compound & functional & remark & result \\
\hline
single Cs atom on freestanding pristine monolayer GaS & rev-vdW-DF2 on r2SCAN+rVV10 geometries & the same calculation in r2SCAN+rVV10 missed its lab check & binding energy at the most stable site, relative to the free atom (positive = bound) 1.35 eV; transition-state energy relative to the isolated atom, for passage through the sheet 3.92 eV \\
lone Ru atom on free-standing defective graphene with a two-atom vacancy & HSE06+rVV10 on r2SCAN+rVV10 geometries & the same calculation in r2SCAN+rVV10 missed its lab check & binding energy at the most stable site, relative to the free atom (positive = bound) 7.45 eV; transition-state energy relative to the isolated atom, for passage through the sheet -6.09 eV; lowest-energy-site energy with respect to an adatom on the pristine monolayer -6.09 eV; ETS for penetration vs. adatom on the pristine sheet -4.73 eV \\